Calculations on trigonal KGa5SnAsP5 in P3m1 with HSE06 yield a formation energy per atom of -0.47 eV per atom.

With HSE06, we obtain for tetragonal BaAg2GeTe4 in I-42m a formation energy per atom of -0.64 eV per atom.

With r²SCAN+rVV10, we obtain for K2Hg3Cd3PoTe6 in P-6 a formation energy per atom of -0.48 eV per atom.

With PBEsol, we obtain for HfZn2 in P63/mmc a formation energy per atom of -0.24 eV per atom.